[rev-vdW-DF2] bare (0001)-oriented Ru, band of the C-H stretch of CH3 bonded to N (the 2nd highest in wavenumber of 3 such; one mode per cell) at the reacting site after the step SiMe3* → SiMe2* + Me* (earlier: SiMe3(NMe2) dissociates at its bond to NMe2), lateral cell size 1.0 nm² (remark: the product may have lower forms): average length of the bonds undergoing the stretching vibration = 1.114 Å